Simulation summary

Crystal & System & Functional & Remark & Thermochemical threshold at 0 K [eV] \\
\hline
the gas-phase dissociative ionization e⁻ + Al(Me-amd) → Al⁺ + Me-amd + 2 e⁻ & Me-amd: N,N'-dimethylacetamidinato & ωB97M-V//ωB97X-D3(BJ) & not checked against measurements & 10.07 \\
the gas-phase dissociative electron attachment e⁻ + W(PF3)2 → W(PF3) + PF3⁻ & - & ωB97M-V//ωB97X-D3(BJ) & not checked against measurements; a ground state's spin is unsure & 2.03 \\
gas-phase dissociative ionization e⁻ + AlBr3(PMe3) → AlBr3⁺ + PMe3 + 2 e⁻ & - & PBE0-D3(BJ)//ωB97X-D3(BJ) & not checked against measurements & 12.00 \\
gas-phase DEA pathway from Os(OH)$_4$ to the fragment anion OH⁻ and its neutral counterpart Os(OH)$_3$ & - & PBE0-D3(BJ)//ωB97X-D3(BJ) & not checked against measurements; a ground state's spin is unsure & 1.50 \\